Simulation summary

Q: What does HSEsol give for LaPdIn<sub>2</sub>Si in No. 44?
A: The calculated band gap is 0.00 eV.

Q: What does GGA-PBEsol give for Mg2CdZnO4 in R-3m (at 10 GPa)?
A: The calculated band gap is 2.00 eV.

Q: What does HSE give for BaPdO<sub>3</sub> in No. 221 (remark: doubtful: it includes the strain energy of another functional's geometry)?
A: The formation energy per atom is -1.26 eV atom⁻¹.

Task: estimate the r²SCAN result for CaMg2P2 in P-3m1 (-3.6% uniaxial strain along [0001], other dimensions held).
Answer: ⟨d<sub>NN</sub>⟩ 2.636 Å, minimum first-shell coordination distance d<sub>min</sub> of Ca 2.964 Å and longest Ca–X distance (X = first-shell neighbor) 2.964 Å